Calculated properties

According to r2SCAN+rVV10, the etch step F2(g) → F (on a further Ge) + F (on its neighbour Ge and a further Ge), with the surface's Ge-Ge parted (the first reaction of F2 near the Si-Ge back bond of (*Ge)(*Si)SiF2; once the site has reacted with 1 F2) on (100)-(2×1) Si$_{0.5}$Ge$_{0.5}$ with one F on each dimer atom (at a site where one Si atom starts bonded to F at 1.59, F at 1.59, Si at 2.34, Ge at 2.38 Å, 1.22 nm² cell) (remark: one random arrangement of the alloy; the saddle may be that of another motion) has a ΔZPE of activation from the adsorbed state of -0.02 eV and a ZPE correction to the transition-state energy (vs. separated reactants) of 0.01 eV.
At the r2SCAN+rVV10 level, the reaction GeH4(g) + H* → GeH3* + H2(g) (exchange with a surface group; the molecule's Ge atom gives one of its own H atoms to the leaving group, and takes the surface's) at a surface Si atom that is rebonded to a step on H-covered Si(001)-2×1 with rebonded SB steps (4.73 nm² cell) shows a zero-point vibrational energy (ZPVE) correction to the barrier height, measured from the adsorbed state of -0.11 eV, a ZPE correction to the transition state energy, referenced to the separated reactants of -0.09 eV, a zero-point correction to E$_{ads}$ before reaction of 0.02 eV and a difference in zero-point energy between the separated products and the separated reactants (products minus reactants) of -0.11 eV.
According to r2SCAN+rVV10, the reaction O-SiCl3* + H → O-SiCl2* + HCl (ligand's removal by a hydrogen atom; following O-H* + SiCl4 → O-SiCl3* + HCl; the grafted Si is bonded to one O of the surface) on low-cristobalite SiO$_2$(101) with 4.9 single silanol groups per square nanometre (1.63 nm² cell) has a zero-point vibrational energy (ZPVE) correction to the barrier height, measured from the adsorbed state of 0.02 eV, a ZPE correction to the transition state energy, referenced to the separated reactants of 0.05 eV, a zero-point correction to E$_{ads}$ before reaction of 0.03 eV and a difference in zero-point energy between the separated products and the separated reactants (products minus reactants) of 0.12 eV.